Task: estimate the DFT-r2SCAN result for Ba3TaPb2O9 (P4/mmm).
Answer: energy of formation -2.41 eV per atom